First-principles data

Calculations on a Ge_{In} center (site 2 of 2) in ordered In0.5Ga0.5As0.25Sb0.75 (space group Pm) (1/8 substitution) with DFT-HSE06 yield a calculated gap between filled and empty levels of 0.000 eV.
Calculations on Ba3NiN2O (space group P4/mmm) with GAM yield a calculated gap between filled and empty levels of 0.062 eV.
Calculations on a neutral Te vacancy (site 1 of 7) in Be2Hg5Te7 (space group Cm) (42-atom cell) with DFT (LDA) yield a calculated gap between filled and empty levels of 0.000 eV.
Calculations on a Sc_{Hf} center in HfPtSi (space group Pnma) (1/8 substitution) with DFT-PBEsol yield a calculated gap between filled and empty levels of 0.000 eV.
Calculations on a neutral Al_{i} center in Al7P2As3Sb2 (space group R3m) (supercell of 56 atoms) with DFT-HSE06 yield a calculated gap between filled and empty levels of 0.000 eV.
With DFT-HSE06, we obtain for a neutral In vacancy (site 1 of 7) in In7PAs4Sb2 (space group R3m) (42-atom cell) a calculated gap between filled and empty levels of 0.000 eV.
With HISS+SOC, we obtain for a Ga_{In} center (site 6 of 8) in ordered InAs0.5Sb0.5 (space group Cm) (1/24 substitution) (remark: doubtful: the k-mesh, or the interpolation on it, may be too coarse) a calculated gap between filled and empty levels of 0.087 eV.
Calculations on a neutral La_{i} center in CaLa2RuO6 (space group P2_1/c) (supercell of 40 atoms) with HSE12s yield a calculated gap between filled and empty levels of 2.260 eV, a net spin moment of the cell of 5 μB and a largest spin moment on one atom of 1.374 μB.
With DFT-HSE06, we obtain for a Zn_{Pd} center in ZrPdAs (space group P6_3/mmc) (1/12 substitution) a calculated gap between filled and empty levels of 0.000 eV.
With DFT-PBEsol, we obtain for a Sn_{In} center (site 2 of 3) in In3PAs2 (space group P2_1) (1/12 substitution) a calculated gap between filled and empty levels of 0.000 eV.
With DFT (LDA), we obtain for Te substituting for I in PtBr2I2 (space group Cmmm) (1 in 10) a calculated gap between filled and empty levels of 0.150 eV.
Calculations on Ga7As3Sb4 (space group Cm) with DFT-HSE06 yield a calculated gap between filled and empty levels of 0.117 eV.